Simulation summary

formula & case & method & conduction band minimum below the vacuum level [eV] \\
\hline
Bi$_2$S$_3$ (bismuth trisulfide) & free-standing 2D crystal & DFT-r2SCAN & 5.25 \\